compound  symmetry  system  method  remark  result
NH₂/NH-terminated a-Si₃N₄ (4.3 NH₂ nm⁻², 4.3 NH nm⁻²)  -  etch step (*N)3Si(OH) + H2O(g) → (*N)2Si(OH)2 + *NH (H2O breaking the Si-N back bond, with a neighbouring group of the surface as the proton's relay), fourfold-coordinated Si, initially 1.65 Å from O and 1.74/1.75/1.77 Å from its N neighbors, 1.75 Å bond dissociates, 1.16 nm² simulation cell  rev-vdW-DF2//r2SCAN+rVV10  not checked against measurements; its edge-sharing tetrahedra may be unusually reactive; one patch of a glass that a learned potential made; one site of one small amorphous model; the surface is metastable, as it has a lower form  energy of the product state with respect to the non-interacting reactants -0.56 eV
one Sc atom on free-standing monolayer graphene with a pore from four removed atoms (one C and its three nearest neighbours) edged by 6 atoms each bearing one H  -  activated state for permeation through the membrane  r2SCAN+rVV10  -  ΔE_def(sheet) 1.01 eV
amorphous SiO₂ with 4.1 OH/nm²  -  reaction [C2H3O2]* + Hf(NO3)4 → NO3* + [C2H3O2]Hf(NO3)3 at a full inhibitor layer of acetic acid (bound by AcOH + OH* → C2H3O2* + H2O; 3.4 per nm²), 1.45 nm² of surface per supercell  r2SCAN+rVV10  an unconfirmed saddle; one patch of a glass that a learned potential made; the slab has a lower form  shortest reacting Hf–O distance at the TS (of 3) 2.27 Å; reacting Hf-O distance at the transition state, longest of 3 3.21 Å; shorter of the two reacting O-Si distances at the TS 1.88 Å; larger reactive O-Si separation at the transition state 1.96 Å
4H-SiC  P6₃mc  W at the Si position (W_Si), polytype 4H, quasicubic (k) Si lattice site, defect charge +1, total spin 1/2, point group ≈ Cs  hybrid DFT (HSE06)  -  total net spin on carbon atoms 0.13 electrons; total net spin on silicon atoms 0.16 electrons; total net spin on tungsten atoms 0.71 electrons
amorphous In-Ga oxide (In:Ga = 2:1)  -  In atom (bonded to 6 O; 3.83 Å from the defect) at interstitial H (charge -1; as H on metal; nearest metals Ga at 1.8 Å, In at 1.8 Å, In at 2.9 Å, Ga at 3.0 Å and Ga at 3.3 Å)  DFT (r2SCAN)  not checked against measurements; a learned potential made the glass; usually not the lowest form at this charge; without the cell's charged background, about 0.2 eV higher per unit of positive charge; with the core hole its sign may differ  initial-state indium 1s core-electron binding energy minus its mean value in the film without defects -0.06 eV; initial-state In 1s core-level binding energy shift relative to the same atom in the defect-free structure -0.01 eV
gas-phase reaction ReO3Me + HF → ReO3F + CH4  -  -  transition-state theory on ωB97M-V//PBE0-D3(BJ)  not checked against measurements; the barrier from the reactants' complex may be much higher  common logarithm of the pseudo-unimolecular rate constant in s⁻¹ at 200 °C with the co-reactant at 100 Pa -12.9; common logarithm of the pseudo-unimolecular rate constant in s⁻¹ at 300 °C with the co-reactant at 100 Pa -10.2; common logarithm of the pseudo-unimolecular rate constant in s⁻¹ at 400 °C with the co-reactant at 100 Pa -8.3
an adlayer of CH2CHCHCH2 on Ru(0001)  -  1.02 nm² cell  RPBE//rev-vdW-DF2  -  average E_ads at 1.0 adsorbates/nm², negative for exothermic adsorption -1.01 eV; average E_ads at 2.0 adsorbates/nm², negative for exothermic adsorption -0.85 eV; average E_ads at 2.9 adsorbates/nm², negative for exothermic adsorption -0.73 eV; average E_ads at 3.9 adsorbates/nm², negative for exothermic adsorption -0.12 eV
2H-AlN  -  Nb at the Al position (Nb_Al), each chemical potential set to the energy per atom of the pure element  r2SCAN with HSE06 band edges  not checked against measurements  midgap formation energy 3.10 eV; q minimizing the formation energy E_f(q) at EF = Eg/2 above the VBM 2 e
TMA/Pt(111) (clean surface)  -  undissociated, 0.94 molecules/nm²  RPA@PBEsol//r2SCAN+rVV10  not checked against measurements; counts from the monomer, though the vapour can be largely dimers; at best metastable, as a reacted form is lower in r2SCAN+rVV10  Ead (negative values indicate attraction to the surface) -0.36 eV
Si dangling bond bonded to two O atoms and one Si atom near the interface between SiO₂ and Si(110)  -  1.4 Å into the amorphous SiO2 from interface 1, total charge 0, reaction: Si-H + HF → Si-F + H2  HSE06 + transition-state theory with a kT/h prefactor  one path at one site in one model; the products have a lower arrangement; not checked against measurements  log10(k_reverse [s⁻¹]) at 125 °C, incl. ZPE -12.8; log10(k_reverse [s⁻¹]) at 400 °C, incl. ZPE -2.1
calcium- and titanium-codoped wurtzite AlN, with 4.17% and 4.17% of cation sites occupied, respectively  -  zero stress, single Al₄₄Ca₂Ti₂N₄₈ SQS, homogeneous polarization switching via the nonpolar h-BN-like phase  DFT (r2SCAN)  not checked against measurements  polarization switching barrier 211.5 meV per formula unit; energy of the switched state referenced to the as-built state, dopants staying on the same sites 4.9 meV per formula unit; Ps along c (ΔP/2) 130.7 μC/cm2
amorphous In-Ga-Zn oxide (In:Ga:Zn = 3:1:2)  -  Ga atom (neighbours O at 1.85, 1.94, 1.97, 1.99 and 2.04 Å; nearest metal Ga at 2.84 Å; 4.25 Å from the defect) at an O vacancy holding one H (charge 0; as H on metal; the missing O was bonded to 3 In and 1 Ga; nearest metals Zn at 1.7 Å, Ga at 1.8 Å, In at 2.5 Å, Zn at 2.9 Å and Zn at 3.5 Å)  LAK on r2SCAN geometries  not checked against measurements; a learned potential made the glass; the isotropic part lacks core polarization; this form is never the stable one in HSE06  ⁶⁹Ga Fermi-contact hyperfine constant 46.8 MHz; smallest-magnitude principal value of the ⁶⁹Ga hyperfine tensor 44.9 MHz; gallium-69 principal hyperfine parameter A of intermediate magnitude 45.2 MHz; largest-magnitude principal value of the ⁶⁹Ga hyperfine tensor 50.5 MHz